| formula | system | method | remark | segregation energy from its most stable site in bulk Rh (negative if bound) [eV] |
|---|---|---|---|---|
| Mo diffusion along the Σ5 (310)[001] symmetric tilt grain boundary in fcc Rh | - | RPBE | the same calculation in r2SCAN missed its lab check | -0.18 |
| S diffusion along the coincidence interface of Rh(111) with N-terminated WC-type TaN(0001) | matched at 16:13 surface cells, rotated by 13.9°, TaN strained by 1.5% and 1.5% | DFT-r2SCAN | this method missed its lab check; an idealized interface | -1.30 |